{"compound": "bare W(110)", "system": "C atom (bonded to H, N and C, and to W of the surface; one of 2 alike) of intact adsorbed imidazole, coverage 0.88 per nm²", "method": "RPBE ΔSCF on r²SCAN+rVV10 geometries", "remark": "not checked against measurements", "core-level C 1s binding-energy shift (relative to C bonded to H, C and N in gaseous imidazole, a mean over 2 such atoms, after adding the adsorbate-free surface's work function) [eV]": -1.60}
{"compound": "(101) face of alpha-cristobalite SiO2 carrying 4.9 hydroxyls per square nanometre as single silanols", "system": "C atom (in a molecule with no bond to the surface; bonded to 3 H and C; one of 3 alike) of intact adsorbed B(OEt)3, surface coverage 0.61 nm⁻²", "method": "HSE06 ΔSCF on r²SCAN+rVV10 geometries", "remark": "not checked against measurements", "core-level C 1s binding-energy shift (relative to C bonded to 3 H and C in gaseous B(OEt)3) [eV]": 0.22}
{"compound": "hydroxylated α-Al2O3(0001) termination with 15.3 μ-OH/nm²", "system": "C atom (in a molecule with no bond to the surface; bonded to 3 H and C; one of 2 alike) of intact adsorbed iPrOH, surface coverage 0.73 nm⁻²", "method": "r²SCAN ΔSCF on r²SCAN+rVV10 geometries", "remark": "not checked against measurements", "C 1s BE shift relative to C bonded to 3 H and C in isolated gas-phase IPA, 2-atom average [eV]": -1.04, "initial-state part of the C 1s shift (relative to C bonded to 3 H and C in gaseous iPrOH, a mean over 2 such atoms) [eV]": -0.11, "final-state (screening) part of the C 1s shift (relative to C bonded to 3 H and C in gaseous iPrOH, a mean over 2 such atoms) [eV]": -0.93}
{"compound": "clean Si(100)-p(2×2) with buckled dimers", "system": "C atom (bonded to H and 2 C; one of 2 alike) of intact adsorbed benzotriazole, surface coverage 0.85 nm⁻²", "method": "PBEsol ΔSCF on r²SCAN+rVV10 geometries", "remark": "not checked against measurements; less sure, as electrons probably drifted into a level that the hole pulls down", "core-level C 1s binding-energy shift (relative to C bonded to H and 2 C in gaseous benzotriazole, a mean over 2 such atoms) [eV]": -0.65}
{"compound": "pristine Si0.5Ge0.5(100) with buckled dimers in a p(2×2) arrangement", "system": "C atom (in C2H5; bonded to 2 H and C, and to Si of the surface) of reacted GaEt3 (split into C4H10Ga (on Ge) and C2H5 (on Si)), surface coverage 0.82 nm⁻²", "method": "r²SCAN ΔSCF on r²SCAN+rVV10 geometries", "remark": "not checked against measurements; one random arrangement of the alloy; other products may be lower", "ΔEB(C 1s) vs. C bonded to 2 H, C and Ga in the free GaEt3 molecule [eV]": -0.63, "C 1s core-level binding energy shift, initial-state term, relative to C bonded to 2 H, C and Ga in triethylgallium vapor [eV]": 1.06, "final-state (screening) part of the C 1s shift (relative to C bonded to 2 H, C and Ga in gaseous GaEt3) [eV]": -1.69}
{"compound": "zinc-blende ZnS(110) with a monolayer of H2S (one per top-layer Zn) that is one-third dissociated to SH and H", "system": "C atom (in C5H16NSi, which has no bond to the surface; bonded to 3 H and N; one of 2 alike) of reacted SiMe3(NMe2) (turned into C5H16NSi (with H from the slab, with no bond to the surface)), surface coverage 0.82 nm⁻²", "method": "r²SCAN ΔSCF on r²SCAN+rVV10 geometries", "remark": "not checked against measurements; the surface is metastable, as it has a lower form; other products may be lower", "C 1s core-level shift relative to C bonded to 3 H and one N in gas-phase SiMe3(NMe2) [eV]": 0.56, "initial-state component of the C 1s chemical shift with respect to C with one N and 3 H neighbours in N,N-dimethyltrimethylsilylamine vapour [eV]": 1.87, "relaxation contribution to the C 1s XPS chemical shift (referenced to C with 3 H and one N as bonded neighbors in TMSDMA vapor) [eV]": -1.31}
{"compound": "Pd(111) (clean surface)", "system": "C atom (bonded to 3 H and Si; one of 2 alike) of intact adsorbed SiMe2(NMe2)2, surface coverage 0.95 nm⁻²", "method": "r²SCAN ΔSCF on r²SCAN+rVV10 geometries", "remark": "not checked against measurements", "vacuum-referenced C 1s binding-energy shift (work function of the adsorbate-free surface added) vs. gas-phase SiMe2(NMe2)2 (C bonded to 3 H and Si) [eV]": -0.07, "initial-state part of the C 1s shift (relative to C bonded to 3 H and Si in gaseous SiMe2(NMe2)2, after adding the adsorbate-free surface's work function) [eV]": 2.04, "final-state (screening) part of the C 1s shift (relative to C bonded to 3 H and Si in gaseous SiMe2(NMe2)2, after adding the adsorbate-free surface's work function) [eV]": -2.11}
{"compound": "Rh(111) (clean surface)", "system": "C atom (in C3NiO3; bonded to O and Ni, and to Rh of the surface; one of 2 alike) of the adsorbed product of the step Ni(CO)4 → Ni(CO)3* + CO*, surface coverage 1.01 nm⁻²", "method": "r²SCAN ΔSCF on r²SCAN+rVV10 geometries", "remark": "not checked against measurements; the product may have lower forms", "C 1s BE shift (adsorbate-free surface WF added, ref. C bound to O and Ni in Ni(CO)4 gas) [eV]": -3.18, "initial-state part of the C 1s shift (relative to C bonded to O and Ni in gaseous Ni(CO)4, after adding the adsorbate-free surface's work function) [eV]": 0.02, "final-state (screening) part of the C 1s shift (relative to C bonded to O and Ni in gaseous Ni(CO)4, after adding the adsorbate-free surface's work function) [eV]": -3.20}
{"compound": "hydroxylated (-111) surface of monoclinic HfO2 with 2.3 terminal and 2.3 bridging OH groups per nm²", "system": "C atom (bonded to 3 H and N; one of 6 alike) of intact adsorbed HfCp(NMe2)3, surface coverage 0.76 nm⁻²", "method": "HSE06 ΔSCF on r²SCAN+rVV10 geometries", "remark": "not checked against measurements", "ΔBE(C 1s) vs. C bonded to 3 H and 1 N in HfCp(NMe2)3(g) [eV]": -0.20}
{"compound": "bare Ta(110)", "system": "C atom (in C5H5Ru; bonded to H, 2 C and Ru; one of 5 alike) of the adsorbed product of the step RuCp2 → Ru(C5H5)* + C5H5*, coverage 0.81 per nm²", "method": "r²SCAN ΔSCF on r²SCAN+rVV10 geometries", "remark": "not checked against measurements; the product may have lower forms", "C 1s CLS (reference: C bonded to H, 2 C and Ru in RuCp2 gas, adsorbate-free surface WF added) [eV]": -0.95, "initial-state part of the C 1s shift (relative to C bonded to H, 2 C and Ru in gaseous RuCp2, after adding the adsorbate-free surface's work function) [eV]": 1.19, "final-state (screening) part of the C 1s shift (relative to C bonded to H, 2 C and Ru in gaseous RuCp2, after adding the adsorbate-free surface's work function) [eV]": -2.14}
{"compound": "bare Al(111)", "system": "C atom (in CH2O; bonded to 2 H and O, and to Al of the surface) of the adsorbed product of the step OMe* → H2C=O* + H* (earlier: OMe is adsorbed alone), coverage 0.91 per nm²", "method": "r²SCAN ΔSCF on r²SCAN+rVV10 geometries", "remark": "not checked against measurements; the product may have lower forms", "core-level C 1s binding-energy shift (relative to C bonded to 3 H and O in gaseous MeOH, after adding the adsorbate-free surface's work function) [eV]": -3.57, "initial-state part of the C 1s shift (relative to C bonded to 3 H and O in gaseous MeOH, after adding the adsorbate-free surface's work function) [eV]": 0.08, "final-state (screening) part of the C 1s shift (relative to C bonded to 3 H and O in gaseous MeOH, after adding the adsorbate-free surface's work function) [eV]": -3.65}
{"compound": "β-Si3N4 (10-10) surface without adsorbates", "system": "C atom (in C2H5; bonded to 3 H and C) of reacted ZnEt2 (split into C2H5Zn (on N) and C2H5 (on Si)), surface coverage 0.76 nm⁻²", "method": "HSE06 ΔSCF on r²SCAN+rVV10 geometries", "remark": "not checked against measurements; other products may be lower", "ΔEB(C 1s) versus C bonded to 3 H and C in ZnEt2 vapour [eV]": 0.08}